Calculated properties

CoSi2, (132) surface, fluorite structure, unreconstructed, terrace ending in a whole Si-Co-Si layer, vicinal to (111), third lowest-energy edge termination in PBEsol at midway chemical potentials, whose least coordinated atom is Co with 4 neighbours, with 1 fewer Si atom per period than the crystal and its terraces would have
functional: LDA on rescaled PBEsol geometries
remark: not checked against measurements
surface energy (chemical potentials midway between the pure elements' limits): 2.40 J/m2

V_O in a monoclinic-HfO₂(010) stack between Mo(110) electrodes, N = 9.4×10¹³ cm⁻², m-HfO₂ site coordinated to 4 Hf, 4.0 Å from the electrode's outermost plane at interface 1
functional: LAK
remark: one site in one model
number of Bader electrons that the electrode gains from the defect: 0.00